Computed values

| crystal | space group | system | functional | remark | result |
|---|---|---|---|---|---|
| NaSn(C2O4)F·H2O | P-1, no. 2 | negative charge carriers (e⁻) | r²SCAN+SOC | The electrons are so heavy that they may hop rather than move in bands, which the calculation assumes | Seebeck coefficient S at T = 300 K and doping concentration 1e+18 cm⁻³ -708 uV/K; Seebeck coefficient S at T = 300 K and doping concentration 1e+19 cm⁻³ -510 uV/K; Seebeck coefficient S at T = 300 K and doping concentration 1e+20 cm⁻³ -314 uV/K; Seebeck coefficient S at T = 300 K and doping concentration 1e+21 cm⁻³ -129 uV/K |
| BiSrF7 | P21/m, no. 11 | holes | r²SCAN+SOC | The holes are so heavy that they may hop rather than move in bands, which the calculation assumes | Seebeck coefficient S at T = 300 K and doping concentration 1e+18 cm⁻³ 703 uV/K; Seebeck coefficient S at T = 300 K and doping concentration 1e+19 cm⁻³ 505 uV/K; Seebeck coefficient S at T = 300 K and doping concentration 1e+20 cm⁻³ 310 uV/K; Seebeck coefficient S at T = 300 K and doping concentration 1e+21 cm⁻³ 139 uV/K |
| In2Ag2Te3S | C2, no. 5 | negative charge carriers (e⁻) | r²SCAN+SOC | The undoped crystal's own electrons and holes change the coefficient by 10 μV/K or more up to 10¹⁸ per cm³ at 900 K, and the second set's often at heavier doping and lower temperature too. Those values hang on the gap, and on giving electrons and holes the same relaxation time. r2SCAN usually makes a gap too narrow. HSE06 gives these bands a gap of 0.94 eV | Seebeck coefficient S at T = 300 K and doping concentration 1e+18 cm⁻³ -185 uV/K; Seebeck coefficient S at T = 300 K and doping concentration 1e+19 cm⁻³ -61 uV/K |
| C14H6AgN7O3 | Cm, no. 8 | negative charge carriers (e⁻) | HSE06+SOC | - | Seebeck coefficient S at T = 300 K and doping concentration 1e+18 cm⁻³ -694 uV/K; Seebeck coefficient S at T = 300 K and doping concentration 1e+19 cm⁻³ -496 uV/K; Seebeck coefficient S at T = 300 K and doping concentration 1e+20 cm⁻³ -299 uV/K; Seebeck coefficient S at T = 300 K and doping concentration 1e+21 cm⁻³ -114 uV/K |